formula	symmetry	method	result
Ca4Al6WO16	I-4	DFT (r2SCAN)	density of states effective mass for electrons 0.55 m₀; effective density of states for electrons at T = 300 K 1e+19 cm⁻³; E_CB2 − E_CB1 0.26 eV; effective hole mass 8.5 m₀; valence-band density-of-states effective mass 8.5 m₀; NV (300 K) 6.3e+20 cm⁻³
CaAg3Al2	Cmmm	DFT (r2SCAN)	Ca 3d partial density of states at the Fermi level per eV per Ca atom 0.42; Ag 4d partial density of states at the Fermi level per eV per Ag atom 0.047; Al 3p partial density of states at the Fermi level per eV per Al atom 0.39
Mg11Co2	I-43m	DFT (r2SCAN)	average Bader charge of Mg 1.13 e; average Bader charge of Co -6.05 e
Bi7ScTi6O24	P1	hybrid DFT (HSE06)	calculated direct gap Eg^dir 3.79 eV; calculated SOC-corrected band gap 3.18 eV; calculated smallest direct gap including spin–orbit coupling (SOC) 3.39 eV
C5H9FN2O3	P212121	r2SCAN+rVV10	splitting of the top two valence bands 0.00 eV
Sc5Ge2Se2	Cmce	DFT (r2SCAN)	Vzz(Ge) 7.06 ×10²¹ V/m²; germanium electric field gradient (EFG) asymmetry parameter 0.06; magnitude of CQ(Ge) 33.5 MHz; Ge NQR frequency ν_NQR (highest line) 5.58 MHz; Vzz(Se) 1.94 ×10²¹ V/m²; selenium electric field gradient (EFG) asymmetry parameter 0.12
LaCuGa	P63/mmc	DFT (r2SCAN)	Vzz(La) -5.90 ×10²¹ V/m²; lanthanum electric field gradient (EFG) asymmetry parameter 0.00; magnitude of CQ(La) 29.4 MHz; La NQR frequency ν_NQR (highest line) 6.29 MHz; Vzz(Cu) 7.70 ×10²¹ V/m²; copper electric field gradient (EFG) asymmetry parameter 0.00
RbAg2ReCl8	P-1	r2SCAN+rVV10	shortest Re–Cl distance 2.33 Å; shortest Ag–Cl distance 2.50 Å; shortest Rb–Cl distance 3.25 Å